crystal & symmetry & case & method & remark & calculated minimum vertical band gap [eV] \\
\hline
ScTe4 & P4/mcc & (101) surface, 9.7 Å film & HSE & - & 1.094 \\
HfGeSi$_2$O$_8$ & Cmm2, No. 35 & (010) surface, 9.5 Å slab & GGA-PBEsol & - & 2.124 \\
RhSnTe & P2$_1$/c, No. 14 & (010) surface, 9.9 Å slab & HISS+SOC & doubtful: the gap is so narrow that the bands may be crossed or inverted & 0.311 \\
YNbIr$_2$Sb$_2$ & Pmn2$_1$, No. 31 & - & r²SCAN & - & 1.243 \\